Calculated properties

compound  symmetry  system  functional  remark  result
YSi  Cmcm  no deviation from stoichiometry  r²SCAN + transition-state theory with r²SCAN vibrations  this method missed its lab check on diffusion in compounds; a lower path may exist  Arrhenius activation energy of the c-axis mass-transport diffusion coefficient of Si (not the tracer coefficient) at 300 °C 3.02 eV; log10 D_Si (cm²/s) at 100 °C, ∥ c, net transport, not tracer -41.9; log10 D_Si (cm²/s) at 300 °C, ∥ c, net transport, not tracer -27.7; log10 D_Si (cm²/s) at 400 °C, ∥ c, net transport, not tracer -23.7; Arrhenius pre-exponential term for net Si transport diffusivity along [001], not tracer diffusivity 0.08 cm²/s; activation volume for net-transport (non-tracer) diffusion of Si along the c axis 0.92 atomic volumes
thermal ALD of IrSi on Si-terminated IrSi(011) (axes b < a < c) from IrCp(CO)2, then SiCl4, then H2  -  doses: 10 Pa for 2 s then 100 Pa for 10 s then 100 Pa for 10 s, with 5 s purges  a mean-field microkinetic model on r²SCAN+rVV10//rev-vdW-DF2 (worse than guessing on published processes)  this model missed its lab check; growth from the precursor alone may be false; the precursor already loosens a ligand as it lands; the model has no sink for the precursor's carbon, so any that stays limits growth; no growth of IrSi; that may be false, as this functional puts deposition too far uphill  net Ir atom uptake per ALD cycle at 100 °C 0.00 atoms/nm²; net Si atom uptake per ALD cycle at 100 °C 0.00 atoms/nm²
stepped silicon (001)-(2×1) surface, rebonded SB edge structure, all other surface sites capped by H  -  reaction GeH3* + H* → GeH2* + H2(g) (elimination from an adsorbed fragment; the group's H leaves with the other site's H, and its Ge atom bonds to that site) at two neighbouring rebonded atoms at a step's foot (Si-GeH3 and Si-H), 4.73 nm² surface cell  HSE06-D3(BJ)//r²SCAN+rVV10 with a ωB97M-V cluster correction  not checked against measurements  energy barrier 3.04 eV; reverse activation energy from the adsorbed products 1.89 eV
Y–In pair (neutral atoms, isolated)  -  energetically most favorable electronic state identified  scalar-relativistic r²SCAN  -  energy separation of the two lowest-lying electronic configurations found at an internuclear distance of 0.3 Å 0.21 eV; energy separation of the two lowest-lying electronic configurations found at an internuclear distance of 0.35 Å 0.27 eV; energy separation of the two lowest-lying electronic configurations found at an internuclear distance of 0.4 Å 0.46 eV; energy separation of the two lowest-lying electronic configurations found at an internuclear distance of 0.45 Å 0.56 eV; energy separation of the two lowest-lying electronic configurations found at an internuclear distance of 0.5 Å 0.03 eV; energy separation of the two lowest-lying electronic configurations found at an internuclear distance of 0.7 Å 0.42 eV